Simulation summary

Within r²SCAN+rVV10, an F atom (in FN; bonded to N) of reacted NF3 (split into FN (on Pt) and 2 × F (on Pt)) on pristine Pt(111) (θ = 0.94 nm⁻²) (remark: other products may be lower) is found to have a d(F–N) of 1.35 Å and a z − z(top heavy atom of the adsorbate-free surface) of 2.7 Å.